When Sc6PAs5 (C2/m) is calculated with r2SCAN, the cell length a is 6.675 angstrom, the lattice parameter b is 11.56 angstrom and the c-axis lattice parameter is 6.673 angstrom.
When a sheet of Hf2ZrTaSe8 (Pm) (1 layer) is calculated with r2SCAN+D3(BJ), the ΔEf is -1.29 eV per atom.
When CsGaSe2(001) surface (C2/c) (11.3 Å thick layer) is calculated with r2SCAN, the conduction band minimum below the vacuum level is 2.52 eV.
When a neutral In vacancy (site 3 of 4) in In4Al3P5Sb2 (Cm) (42-atom cell) is calculated with M06-SX, the largest single-site spin moment (m_max) is 0.145 Bohr magnetons.
We ran PET-OMAD-S (machine-learned potential) on ZnSiSb2 (I-42d) and found that its c44 is 40.07 GPa, its isotropic Poisson ratio (VRH) is 0.254, its longitudinal wave velocity of the polycrystalline aggregate is 4.228 km/s, its aggregate shear-wave velocity VS is 2.428 km/s and its θD from the mean sound velocity is 267.4 K.
We ran r2SCAN on a Sn dopant on a P site (4-fold site) in Sr2Zn2P3 (P-1) (substituted fraction x = 1/12) and found that its theoretical max. energy gap near EF is 0.351 eV and its theoretical E_LUMO − E_HOMO is 0.000 eV.
When a 2D sheet of WO2F2 (tungsten difluoride dioxide) (Cc) (2 ML) is calculated with rSCAN, the E_vac − E_VBM is 9.30 eV.
We ran r2SCAN on a W dopant on a Ti site (site 3 of 3) in Ti5Pd (Cmmm) (x_W = 5%) and found that its cell length a is 4.464 angstrom, its lattice parameter b is 13.74 angstrom, its c-axis lattice parameter is 3.204 angstrom, its doped-site bond distance d_avg, averaged over the 14 nearest neighbours is 2.940 angstrom and its change in cell volume per atom is -0.559 %.
When Cs3ClBr2(10-10) surface (P-3m1) (4.3 Å thick layer) is calculated with PET-MAD-S 1.6+D3(BJ) (machine-learned potential), the surface energy σ is 0.28 J m-2.
We ran LDA on the (10-10) surface of PbSe (lead(II) selenide) (P63/mmc) (10.9 Å thick layer) (remark: doubtful: it includes the strain energy of another functional's geometry) and found that its surface energy σ is 0.41 J m-2.
We ran mTASK on ordered Mg0.5Cd0.5S0.5Se0.5(010) surface (Pmc21) (21.5 Å thick layer) and found that its E_vac − E_VBM is 6.39 eV.
We ran r2SCAN on a Hf dopant on a Nb site in TiTa6Nb2 (P-3m1) (substituted fraction x = 1/8) and found that its substitution energy is 0.41 eV.